Computed values

Task: estimate the DFT (r2SCAN) result for Zn2(PO4)F (C2/c, No. 15).
Answer: electron density of states mass 0.42 m_e, effective density of conduction states at 300 K 6.8e+18 per cm³, distance to the next conduction band 2.21 eV, hole mass 2.6 m_e, hole density of states mass 3.9 m_e and effective density of valence states at 300 K 1.9e+20 per cm³

Q: What does r²SCAN+U give for Mg2CoWO6 (magnesium cobalt tungsten oxide) (R3, No. 146)?
A: The electron density of states mass is 5.4 m_e, the effective density of conduction states at 300 K is 3.2e+20 per cm³, the distance to the next conduction band of its spin is 0.09 eV, the hole mass is 6.5 m_e, the hole density of states mass is 9.5 m_e and the effective density of valence states at 300 K is 7.3e+20 per cm³.